First-principles data

Sb4As2PNF2 (Cm) by PET-MAD-S 1.6 (machine-learned potential) (remark: doubtful: the cell and its end members may not have kept one structure) → ΔE$_{mix}$ vs. C2/m Sb$_2$AsPF and C2/m Sb$_2$AsNF 30.75 meV atom⁻¹